Computed values

According to PBEsol ΔSCF on r2SCAN+rVV10 geometries, a V atom (in C6H14O3V; bonded to 3 O, and to 2 O of the surface) of the adsorbed product of the step O-H* + VO(OiPr)3 → O-VO(OiPr)2* + iPrOH on hydroxylated monoclinic HfO2(-111) surface (2.3 terminal OH/nm², 2.3 bridging OH/nm²) (at a coverage of 0.76/nm²) (remark: not checked against measurements; the product may have lower forms; less sure, as electrons probably drifted into a level that the hole pulls down; less sure for a transition metal in a compound) has a core-level V 2p3/2 binding-energy shift (relative to V bonded to 4 O in gaseous VO(OiPr)3) of -0.38 eV.